DFT results

Compound & Symmetry & Functional & Remark & Enthalpy of mixing ΔH_mix from the I4/mmm end members VZn₈ and VPt₈ [meV/atom] \\
\hline
VZn₃Pt₅ & Imm2 & MACE-MPA-0 (machine-learned potential) & doubtful: the cell and its end members may not have kept one structure & -259.4 \\